Simulation summary

chalcopyrite LiInSe2 (space group I-42d)
functional: a fit to the RPA's screening (on r²SCAN's bands)
screening wave vector: 1.15 Å⁻¹

Al2MnSi (space group P6_3/mmc, hexagonal)
functional: r2SCAN
maximum local magnetic moment: 0.81 Bohr magnetons
Js: 0.00 T
magnitude of the spin polarisation of the Fermi-level density of states: 0.00 %
energy of the lowest non-ferromagnetic order relative to the ferromagnetic state: -12 meV per magnetic atom